Calculated properties

compound, system, theory, remark, result
adsorbate-free InP(110), "reaction In(CH3)3(g) → In(CH3)2* + CH3* (dissociative adsorption; In(CH3)2 goes to the P atom and CH3 to the In atom) at two bonded surface atoms (bare In and bare P), 1.47 nm² cell", r2SCAN+rVV10, -, ΔZPE_ads (pre-reaction state) 0.06 eV
"α-AlF3(01-12), six-coordinated site", "ligand transfer F* + TiCl4 → Cl* + TiFCl3, which hands Cl to a top Al atom (originally bonded to 6 F; already with 1 Cl in place of as many F), 1.92 nm² cell", r2SCAN+rVV10, -, "change in zero-point energy on adsorption, before reaction 0.04 eV"
"hydroxylated wz-ZnO ((10-10)) with surface densities of 3.0 terminal OH, 3.0 bridging OH and 3.0 H2O per nm²", "reaction O-H* + Si2Cl6 → O-Si(SiCl3)Cl2* + HCl (first ligand exchange; SiCl3 = trichlorosilyl), 1.34 nm² cell", r2SCAN+rVV10, that state lies past the path's highest saddle, zero-point vibrational contribution to ΔE_ads in the pre-reaction state 0.04 eV
β-Si3N4(0001) surface with 6.0 NH2/nm² and 6.0 NH/nm², "reaction N-H* + Al2Me6 → N-Al2Me5* + CH4 (first ligand exchange), 1.50 nm² cell", r2SCAN+rVV10, a bond of the adsorbed molecule has already changed, ΔZPE_ads (pre-reaction state) 0.01 eV
(001)-oriented silicon with a clean 2×1 surface, "reaction Ge2H6(g) → Ge2H5* + H* (dissociative adsorption) at facing atoms of two dimer rows (bare Si and bare Si), 2.36 nm² cell", r2SCAN+rVV10, -, ΔZPE_ads (pre-reaction state) 0.00 eV
amorphous InGaZnO4 with 6.9 × 10¹⁴ OH groups/cm², "reaction O-H* + SiH2I2 → O-SiH2I* + HI (first ligand exchange), 1.16 nm² cell", r2SCAN+rVV10, one patch of a glass that a learned potential made, ΔZPE_ads (pre-reaction state) 0.04 eV; zero-point energy correction to the reaction energy (separated reactants to separated products) -0.11 eV
(101)-oriented α-cristobalite SiO2 with 4.9 single surface silanol groups per square nanometer, "etch step (*NH)SiF3 + HCl(g) → *NH2 + SiClF3(g) (HCl breaking the last Si-N back bond), 1.63 nm² cell", r2SCAN+rVV10, the reference surface relaxed to a lower form, vibrational zero-point correction to ΔE_ads of the unreacted molecule 0.06 eV; zero-point energy correction to the reaction energy from separated reactants to separated products 0.12 eV
"(010) surface of fluorinated β-Ga2O3, 11.6 F atoms/nm²", "ligand transfer F* + TiCl4 → Cl* + TiFCl3, which hands Cl to a top Ga atom (originally bonded to 3 F and 2 O; already with 2 Cl in place of as many F), 1.37 nm² cell", r2SCAN+rVV10, "the surface is metastable, as it has a lower form", "change in zero-point energy on adsorption, before reaction 0.03 eV"